Simulation summary

When the manganese fluoride MnF [R-3m] is calculated with r²SCAN+U, the density is 4.26 g/cm³ and the energy above competing phases is 260 meV/atom.
When WCoSi [Imma] is calculated with r²SCAN, the density is 12.53 g/cm³, the cohesive energy is 6.13 eV/atom and the states at Fermi level is 0.462 per eV per atom.
When the lithium cobalt rhodium sulfide Li2CoRhS4 [C2/c] is calculated with r²SCAN, the density is 4.21 g/cm³, the energy above competing phases is 3 meV/atom and the cohesive energy is 4.07 eV/atom.
We ran r²SCAN on Cs2HgSe2O6 [R-3m] and found that its density is 5.67 g/cm³, its energy above competing phases is 23 meV/atom and its cohesive energy is 3.38 eV/atom.